Simulation summary

With HSE06 on r²SCAN geometries, we obtain for an O atom (bonded to 3 In and 1 Ga; 3.22 Å from the defect) at interstitial H (charge -1; as a hydroxyl; nearest metals Ga at 2.3 Å, In at 2.4 Å, Ga at 2.6 Å, In at 2.6 Å and In at 3.4 Å) in In-Ga-O in the amorphous phase (In:Ga at. ratio 3:1) (remark: such values missed their lab check; a learned potential made the glass; it may ionize in a larger cell; metals trap two of the electrons, and in HSE06 such forms are almost never as stable as charge +1; the sign means little, as η is near 1) a quadrupole coupling C_Q of ¹⁷O of -1.91 MHz.

With r²SCAN, we obtain for Sb substituting for Si at the coincidence NiSi2–α-quartz interface (Si-terminated NiSi2(111), O-terminated SiO2(0001)) (solute occupying an Si site 2.1 Å from the interface plane, one per 0.88 nm², surface cells matched 7:4, rotated by 19.1°, SiO2 strained 2.4% and 2.4%) (remark: not checked against measurements; an idealized interface, with no sites tried inside the SiO2; the partner has distorted) a segregation energy from a substitutional site in bulk NiSi2 (negative if bound) of -1.49 eV.

With rev-vdW-DF2, we obtain for SiH3N(CH3)2/Si-terminated CoSi2(111) with an Co precoverage of 5.4 nm⁻² (1.12 nm² of surface per periodic cell) (remark: an adsorbed state may be short-lived; it may split as it lands) a shortest bond from adsorbate N to surface Co of 2.03 Å, a shortest bond from adsorbate Si to surface Co of 2.31 Å, a shortest bond from adsorbate Si to surface Si of 2.70 Å, a shortest bond from adsorbate H to surface Co of 1.52 Å, a C-N bond length within the adsorbate of 1.49 Å and a N-Si bond length within the adsorbate of 1.86 Å.

With PBEsol (partly with r²SCAN force constants) + T-matrix and Boltzmann transport, we obtain for substitutional P on the Si site in β-Si3N4 (P relaxed into a vacancy–P_i-like complex with q = -3, phonon–electron scattering omitted, directional avg.) (remark: the same calculation in r2SCAN missed its lab check on dopants that give free carriers; the defect's scattering is probably a little low; may not be converged in the phonon mesh; this method makes the pure crystal's conductivity far too high) a lattice thermal conductivity at 300 K (1e17 defects/cm³) of 162 W/(m K), a lattice thermal conductivity at 300 K (1e18 defects/cm³) of 158 W/(m K), a lattice thermal conductivity at 300 K (1e19 defects/cm³) of 130 W/(m K), a lattice thermal conductivity at 300 K (1e20 defects/cm³) of 67.2 W/(m K) and a lattice thermal conductivity at 300 K (1e21 defects/cm³) of 26.9 W/(m K).

Calculations on a Zn atom (bonded to 4 O; 2.73 Å from the defect) at interstitial H (charge -1; as a hydroxyl; nearest metals Ga at 2.4 Å, Zn at 2.5 Å, Zn at 2.7 Å, Ga at 3.2 Å and Ga at 3.2 Å) in amorphous Ga-Zn oxide (Ga:Zn = 2:1) with r²SCAN (remark: such values missed their lab check; a learned potential made the glass; metals trap two of the electrons) yield a quadrupole coupling C_Q of ⁶⁷Zn of 7.6 MHz and a field-gradient asymmetry η of 0.35.

Calculations on Cr diffusing by the vacancy mechanism in RuAl [Pm-3m] (occupying the Al lattice site, associated with a missing Al atom) with optB86b-vdW on r²SCAN geometries (remark: the same calculation in r2SCAN missed its lab check; the vacancy wasn't relaxed in its final electronic state) yield an activation energy of diffusion at a fixed vacancy concentration of 3.35 eV.

Calculations on the band of the Si-O stretch of OH bonded to Si and Y (one mode per cell) at the reacting site after the step Y-O-H* + HfCl4 → Y-O-HfCl3* + HCl (earlier: YCp3 binds at O-H and loses Cp as CpH, then H2O replaces the grafted group's Cp with OH, releasing CpH (twice)) on SiO2(101) (α-cristobalite, 4.9 single silanols/nm²) (cell covering 1.6 square nanometres) with rev-vdW-DF2 (remark: not checked against measurements; one OH had gained or lost an atom beforehand, which the equation doesn't show; the product may have lower forms) yield an infrared intensity (per cell, field normal to the surface) of 20 km/mol.

Calculations on substitutional Ca on the Y site adjacent to substitutional Si on the Y site in bixbyite Y2O3 (charge +1, C1 symmetry, local vibrational mode: the highest of 4, mainly a stretch of O-Si) with PBEsol at r²SCAN's lattice (remark: its lab check passed, but had no case like this) yield a harmonic wavenumber of 768 cm-1.

Calculations on an In dangling bond (backed by two As and one O) near the interface of Al2O3 on In-terminated InAs(001) (0.7 Å into the InAs from interface 2, the lower cation-terminated (001) face of InAs against Al2O3, total charge 0, reaction: In• + NH3 → In-NH2 + H) with r²SCAN + transition-state theory with a kT/h prefactor (remark: one path at one site in one model; the released atom ends up bonded, not free; more than one step, with one saddle converged; a carrier stays in the bands, so the reacting atoms have another charge; not checked against measurements) yield a log10 of the zero-point-corrected forward rate per second (at 125 °C) of -12.6, a log10 of the zero-point-corrected forward rate per second (at 400 °C) of -1.9, a log10 of the zero-point-corrected reverse rate per second (at 125 °C) of 0.2 and a log10 of the zero-point-corrected reverse rate per second (at 400 °C) of 5.7.

With HSE06 on r²SCAN+rVV10 geometries, we obtain for (La, P)-codoped t-Hf0.5Zr0.5O2 (P42/nmc) with dopants on 3.12% and 3.12% of cation sites, respectively (no applied stress, one SQS realization with cell contents Hf15Zr15LaPO64) (remark: not checked against measurements) a highest filled level relative to the polar Pca21 phase's (aligned at the anions) of -0.27 eV and a lowest empty level relative to the polar Pca21 phase's (aligned at the anions) of 0.17 eV.

With r²SCAN, we obtain for an interstitial N2 molecule in amorphous In-Ga-Zn oxide (In:Ga:Zn = 5:1:3) (mean over sites beside voids) (remark: a learned potential made the glass; not checked against measurements; a lower hop is often missed; one hop doesn't show how mobile it is) a lowest single-hop barrier (charge 0, N2 moves to another place) of 1.40 eV.

Calculations on Fe dissolved in Ni2Al3 [P-3m1] (element-rich limits at μ_i = μ_i(pure element) or where a vacancy formation energy reaches zero, other compounds neglected) with RPBE on r²SCAN geometries (remark: the same calculation in r2SCAN missed its lab check) yield an equilibrium activation energy of diffusion by Al vacancies, from its most stable site (Ni-rich) of 2.58 eV and an equilibrium activation energy of diffusion by Al vacancies, from its most stable site (Al-rich) of 5.55 eV.

Calculations on MoO2Cl2 adsorbed on bare diamond(100), with symmetric dimers (2×1) (coverage 0.99 per nm², intact) with rev-vdW-DF2//r²SCAN+rVV10 (remark: the same calculation in r2SCAN+rVV10 missed its lab check; partly dissociated, with a bond stretched by over 18%) yield an adsorption energy (negative if bound) of -2.60 eV.

Calculations on Be on Si's site in Ni3Si [Pm-3m] (rich limits set by the pure elements or spontaneous vacancies, ignoring other compounds) with RPBE on r²SCAN geometries (remark: not checked against measurements) yield a solution energy (Ni-rich, Be from bulk Be) of -0.63 eV and a solution energy (Si-rich, Be from bulk Be) of 1.08 eV.

Calculations on Nb on Hf's site next to interstitial N in monoclinic HfO2 [P21/c] (charge -1, spin 1/2, about C1 symmetry, nucleus: O with 1 N at 1.43 Å, 1 Nb at 2.00 Å and 3 Hf at 2.44 to 2.86 Å, part of the defect, 2.0 Å from the atom with the most spin) with DD-PBE0 on HSE06 geometries (remark: this charge is never the stable one) yield an isotropic ¹⁷O hyperfine coupling a of 0.85 MHz, an axial ¹⁷O hyperfine coupling b (A∥ = a + 2b) of 2.49 MHz, a quadrupole coupling eQVzz/h of ¹⁷O of -11.6 MHz and a net spin on the atom (in its Voronoi cell) of -0.005 electrons.

Calculations on a Si dangling bond (backed by three Si) near the interface of HfSiO4 on Si(001) (0.6 Å into the Si from interface 1, the upper (001) face of Si against HfSiO4, total charge 0, reaction: Si-H + H′2 → Si-H′ + HH′) with HISS (remark: one path at one site in one model; the same calculation in HSE06 missed its lab check) yield an energy of the initial state relative to the neutral passivated site alone and H2 in the gas of 0.15 eV, an energy of the transition state relative to the neutral passivated site alone and H2 in the gas of 1.93 eV and an energy of the final state relative to the neutral passivated site alone and H2 in the gas of 0.15 eV.

With LAK on r²SCAN geometries, we obtain for an O atom (bonded to 4 Zn; 3.27 Å from the defect) at an O vacancy (charge +2; the missing O was bonded to 2 Ga and 1 Zn; nearest metals Ga at 1.9 Å, Zn at 2.2 Å, Zn at 3.3 Å, Zn at 3.5 Å and Zn at 3.5 Å) in Ga-Zn-O in the amorphous phase (Ga:Zn at. ratio 1:5) (remark: such values missed their lab check; a learned potential made the glass; includes a lasting rearrangement of the glass) a quadrupole coupling C_Q of ¹⁷O of 2.97 MHz.

Calculations on substitutional P on the Be site in wurtzite BeO ([defect] = 1×10²⁰ cm⁻³, q = +1, ignoring scattering from mobile carriers) with HSE06 (partly with r²SCAN force constants) + T-matrix and Boltzmann transport (remark: the same calculation in r2SCAN missed its lab check on dopants that give free carriers; the defect's scattering is probably a little low; from a small supercell, whose images affect the defect strongly) yield a lattice thermal conductivity at 300 K (perpendicular to c) of 118 W/(m K) and a lattice thermal conductivity at 300 K (along c) of 123 W/(m K).

Calculations on substitutional Cl on the C site in 4H-SiC (4H polytype, charge 0, Cs symmetry, atom: the defect's Cl, with 4 Si as neighbours) with RPBE at r²SCAN's lattice yield a single-atom (Einstein) wavenumber (stiffest axis, with all other atoms held) of 275 cm-1.

With r²SCAN+rVV10//rev-vdW-DF2, we obtain for CH3O on Cl-precovered Mo(321) (7.2 Cl/nm²) (1.11 nm² of surface per periodic cell) (remark: the same calculation in rev-vdW-DF2 missed its lab check on clean surfaces) a formation energy (against CH4(g), H2O(g) and H2(g)) of -0.48 eV and a change in adsorption energy from the clean surface (positive if weaker) of 0.41 eV.

With rev-vdW-DF2, we obtain for the band of the antisymmetric Zn-O stretch of O bonded to Hf and two Zn (one mode per cell) at the reacting site after the step O-H* + O-HfCl3* → (O)2HfCl2* + HCl (earlier: HfCl4 binds at O-H and loses Cl as HCl) on amorphous InGaZnO4 surface model (OH coverage = 6.9 nm⁻²) (cell covering 1.2 square nanometres) (remark: one small patch, and a learned potential made the glass; the product may have lower forms) a mean length of the stretching bonds of 1.968 Å.

Calculations on breaking of the Ge–O bond of cluster Ge(GeH3)2(OH)–OGeH3 (model of the native oxide on germanium) by HF2⁻ ions in water (with 3 extra explicit water molecules and 1 M etchant, via an associative route) with r²SCAN-D4/SMD//B3LYP-D4 (remark: this method missed its lab check; the change with temperature is unreliable) yield a log10 of the Eyring rate per bond in s⁻¹ (80 °C, 1 mol/L of etchant) of 5.3.

Calculations on Mg on B's site next to N on B's site in h-BN [P63/mmc] (at the measured lattice, charge 0, spin 1/2, about C1 symmetry, nucleus: N with 3 B at 1.43 to 1.44 Å, 2.87 Å from the atom with the most spin) with HSE06 yield a principal ¹⁴N hyperfine value (smallest in size) of -0.38 MHz, a principal ¹⁴N hyperfine value (middle in size) of -0.78 MHz, a principal ¹⁴N hyperfine value (largest in size) of 4.88 MHz and a core-polarization part of the isotropic ¹⁴N hyperfine coupling of -1.89 MHz.

Calculations on the band of the symmetric B-H stretch of BH2 bonded to Ge (one mode per cell) at the reacting site after the step BH3(g) → BH2* + H* (at two bonded surface atoms (bare Ge and bare Ge)) on otherwise H-terminated Si(110) (cell covering 1.3 square nanometres) with r²SCAN+rVV10 (remark: not checked against measurements; the product may have lower forms) yield an infrared intensity (per cell, field normal to the surface) of 33 km/mol.

Calculations on substitutional Zn on the Ge site in tetragonal GeO2 (charge 0, spin 1, about Cs symmetry, nucleus: Ge with 6 O at 1.82 to 1.95 Å, 1.95 Å from the atom with the most spin) with r²SCAN on HSE06 geometries (remark: the isotropic part lacks core polarization) yield an isotropic ⁷³Ge hyperfine coupling a of 7.63 MHz and an axial ⁷³Ge hyperfine coupling b (A∥ = a + 2b) of -0.09 MHz.

With r²SCAN+rVV10//rev-vdW-DF2, we obtain for the reaction H2* → 2 H* on Al-terminated Al3Ta(110) precovered with 21.5 H per nm² (1.4 nm² of surface per periodic cell) (remark: not checked against measurements; the layer rearranges into a higher form than its reference, and a lower one may exist; the layer is metastable; the products may have a lower form, or attract) a reaction energy (each species adsorbed separately) of 0.61 eV.

Calculations on interstitial Fe in sapphire (Al2O3) (M_tot = 2 μ_B at q = +2, M_tot = 3 μ_B at q = +1, metastable state at q = +2) with HSE06 (remark: a lower electronic state was found; such energies were too low in their lab check) yield a vertical emission energy if radiative (electron capture at charge +2) of 2.51 eV, a vertical photoionization energy (electron release from charge +1) of 5.53 eV, a vertical emission energy if radiative (hole capture at charge +1) of 2.58 eV and a vertical photoionization energy (hole release from charge +2) of 5.60 eV.

With TASK, we obtain for C replacing O near the interface of an amorphous Al2O3 layer on amorphous InGaZnO4 (1.2 Å into the a-InGaZnO4 from interface 1) (remark: one site in one model; the glass itself may hold the carrier; includes a wider rearrangement of the stack; an unsure charge correction; its depth differs with its charge; the same calculation in HSE06 missed its lab check) a transition level above valence band of amorphous InGaZnO4 (+6/+4) of 1.59 eV.

Calculations on the reaction Al-O + HCl → Al-Cl + H-O of one molecule with one Al-O bond in amorphous HfAl2O5 (at one 1.68 Å bond picked as typical, with the attacked Al bonded to 4 O, and the leaving O to 2 Al at an angle of 139° to the bond) with r²SCAN+rVV10 (remark: a learned potential made the glass; other bonds change too; the molecule falls apart with no barrier; the attacked bond doesn't fully break) yield a zero-point correction to the reaction energy (from the free gas and the empty glass) of 0.17 eV.

Calculations on the reaction Al(CH3)2Cl* → Al(CH3)2* + Cl* on Al-terminated Al3Ti(110) precovered with 3.6 N(CH3)2 per nm² (1.4 nm² cell) with harmonic transition-state theory on RPBE//rev-vdW-DF2 (remark: the layer rearranges into a higher form than its reference, and a lower one may exist; any barrier to entering the layer is left out; may be too fast, as any rise to the separated fragments isn't counted) yield a log10 of the reaction probability per collision from the gas (300 °C, if the layer doesn't block it) of -17.2.

With r²SCAN+rVV10, we obtain for a surface O atom (bonded to H and Zr, and to In of the adsorbate; 0.4 Å above the adsorbate-free surface's top heavy atom) beside intact adsorbed InMe3 on hydroxylated m-ZrO2(-111) at a bridging OH coverage of 4.5 nm⁻² (surface coverage 0.75 nm⁻²) (remark: a bond of the surface opens) a bond length O-H of 0.96 Å, a bond length O-Zr of 2.12 Å and a bond length O-In (to the adsorbate) of 2.23 Å.

Calculations on the isolated Bi adatom on Au(111) at an A step (square microfacet) with transition-state theory on PBEsol with r²SCAN+rVV10's prefactor (remark: the same calculation in r2SCAN+rVV10 missed its lab check on barriers) yield a rate per path of hopping on the terrace (25 °C) of 6.9e+09 s⁻¹, a rate per path of hopping on the terrace (100 °C) of 2.1e+10 s⁻¹ and a rate per path of hopping on the terrace (250 °C) of 7.3e+10 s⁻¹.